DFT results

At the r²SCAN+rVV10 level, C16H12BrMnN2O3S (space group No. 2) shows a quadrupole coupling size (S) of 39.1 MHz, a highest NQR line (S) of 21.5 MHz, a field gradient Vzz (Br) of 32.4 ×10²¹ V/m², a field gradient's asymmetry (Br) of 0.05, a quadrupole coupling size (Br) of 242 MHz and a highest NQR line (Br) of 121 MHz.

At the DFT-r2SCAN level, Co2Hf8Mn (space group No. 12) shows a mean Bader basin volume (Hf) of 17.6 Å³, a mean Bader basin volume (Mn) of 23.1 Å³ and a mean Bader basin volume (Co) of 20.9 Å³.

At the r²SCAN+U shifted to the HSE06 gap level, BaF8In2Ti (space group No. 10) shows a refractive index at long wavelengths of 1.82, an electronic permittivity of 3.30, a refractive index at 589 nm of 1.92, a birefringence at long wavelengths of 0.111, a birefringence at 589 nm of 0.179 and an onset of direct absorption at 1 per μm of 2.65 eV.

According to DFT-r2SCAN, Ba6IrSr (space group No. 15) has a net spin moment (with spin-orbit coupling) of 0.80 μB per formula unit.

At the DFT-r2SCAN level, CuInSn2 (space group No. 160) shows an interband ε2 (3 eV) of 9.2 and an interband ε2 (5 eV) of 3.8.

According to DFT-r2SCAN, Mg4NiSn (space group Immm) has a mean Bader basin volume (Mg) of 8.0 Å³, a mean Bader basin volume (Ni) of 34.8 Å³ and a mean Bader basin volume (Sn) of 55.5 Å³.

At the DFT-r2SCAN level, La2PdSi (space group No. 11) shows a volume of 26.4 Å³ per atom.

According to DFT-r2SCAN, Ru5Ti4Zn (space group No. 123) has an absorption of a small sphere in water (400 to 700 nm) of 6.7 μm²/μm³ and an absorption of a small sphere in water (700 to 1350 nm) of 3.8 μm²/μm³.

At the DFT-r2SCAN level, VFeRhGa (space group F-43m) shows a largest spin moment within a sphere of 2.33 μB.

At the DFT-r2SCAN level, Nb5RuTi2 (space group No. 55) shows a quadrupole coupling size (Ru) of 80.4 MHz and a highest NQR line (Ru) of 22.9 MHz.

According to DFT-r2SCAN, KEuCr2O8 (space group C2/m) has an electrons per atom (filled shells, Cr 3d) of 3.9, a band centre from the valence band top (filled shells, Cr 3d) of -3.79 eV, an electrons per atom (filled shells, O 2p) of 4.7 and a band centre from the valence band top (filled shells, O 2p) of -2.19 eV.

According to r²SCAN+U, CrF6NaSr (space group No. 14) has an effective density of valence states at 300 K of 1.8e+21 per cm³, a distance to the next valence band of its spin of 0.00 eV and a distance to the valence top of the other spin of 2.32 eV.

At the DFT-r2SCAN level, the 119Sn Mössbauer spectrum of TaNb2Sn (space group P42/mmc) shows an isomer shift against CaSnO3 or SnO2 (Sn) of 1.34 mm/s, a quadrupole splitting (Sn) of -0.19 mm/s, a field gradient Vzz (Sn) of 2.31 ×10²¹ V/m² and a field gradient's asymmetry (Sn) of 0.10.

At the r²SCAN+rVV10 level, CCrLa (space group No. 129) shows an electrons per atom (filled shells, La 5d) of 2.1, a band centre from the Fermi level (filled shells, La 5d) of -2.15 eV, an electrons per atom (filled shells, La 4f) of 0.2, a band centre from the Fermi level (filled shells, La 4f) of -1.90 eV, an electrons per atom (filled shells, Cr 3d) of 5.0 and a band centre from the Fermi level (filled shells, Cr 3d) of -2.61 eV.

At the r²SCAN+U+rVV10 level, C4H6FeO6 (space group No. 19) shows a Neel temperature of 2.2 K, a mean field temperature of 4.4 K, a Curie Weiss temperature of 2.5 K, a magnon bandwidth of 1.0 meV, a fastest magnon speed of 0.17 km/s and a slowest magnon speed of 0.07 km/s.

At the r²SCAN+rVV10 level, OsP4Rb6 (space group No. 186) shows a calculated least direct gap of 0.13 eV and a calculated band gap with spin-orbit coupling of 0.00 eV.